DFT results

Cd6SSe4Te [Cm, No. 8], at 4.5 GPa
functional: r²SCAN
cell parameter a: 20.66 Å
b lattice parameter: 3.954 Å
c lattice constant: 6.902 Å
density ρ: 7.182 g/cc
mean nearest-neighbour distance: 2.758 Å
average nearest-neighbor distance at the 6-coordinate Cd site: 2.811 Å

Hf3VNi4 [P4/mmm, No. 123]
functional: HSE06
electronic DOS in a window of about ±0.2 eV centered on the Fermi energy: 0.499 states/eV per atom
near-EF spin polarization: -0.91 %
largest local spin magnetic moment μ_spin: 2.052 μ_B